First-principles data

HSE06-D3(BJ)//r²SCAN+rVV10 with a ωB97M-V cluster correction predicts that the etch step (*Ge)(*GeH)Ge(OH)2 + HF(g) → (*Ge)GeF(OH)2 + *GeH2 (HF breaking the Ge-Ge chain bond; once the site has reacted with 1 H2O) on Ge(110), with one H on each top Ge atom (1.36 nm² cell) (remark: r2SCAN+rVV10 missed its lab check on barriers; a higher saddle may lie on the way) has an activation barrier (from the adsorbed state) of 1.95 eV, a transition-state energy (relative to the separated reactants) of 1.39 eV and a reverse barrier of 1.17 eV.

RPBE//r²SCAN+rVV10 predicts that the reaction GeH3CH3(g) → GeH2CH3* + H* (dissociative adsorption) at neighbouring atoms of two dimers in one row (bare Si and bare Si) on clean silicon (001) surface with a 2×1 reconstruction (2.36 nm² supercell) (remark: r2SCAN+rVV10 missed its lab check on barriers) has an activation barrier (from the adsorbed state) of 0.38 eV.

RPBE//r²SCAN+rVV10 gives the reaction O-H* + SiMe(NMe2)3 → O-SiMe(NMe2)2* + HNMe2 (first ligand exchange) on (101) face of α-cristobalite (SiO₂) bearing 4.9 single silanols (≡Si–OH) per square nanometre (cell area 1.63 nm²) (remark: r2SCAN+rVV10 missed its lab check on barriers) an activation barrier (largest rise from a minimum to a saddle) of 0.94 eV, a transition-state energy (relative to the separated reactants) of 1.08 eV, a reverse barrier (largest rise from a minimum to a saddle) of 1.50 eV and an overall barrier (largest rise from any state to a later one, desorption included) of 1.08 eV.

HSE06-D3(BJ)//r²SCAN+rVV10 with a CCSD(T) cluster correction predicts that the reaction N-SiH(NMe2)2* + NH3 + NH3 → N-SiH(NH2)(NMe2)* + HNMe2 + NH3 (co-reactant's ligand exchange; following N-H* + SiH(NMe2)3 → N-SiH(NMe2)2* + HNMe2; the grafted Si is bonded to one NH of the surface) on NH₂/NH-terminated β-Si₃N₄(0001) (6.0 and 6.0 nm⁻², respectively) (cell area 1.50 nm²) (remark: r2SCAN+rVV10 missed its lab check on barriers) has an activation barrier (from the adsorbed state) of 1.75 eV, a transition-state energy (relative to the separated reactants) of 1.10 eV and a reverse barrier (from the adsorbed products) of 1.51 eV.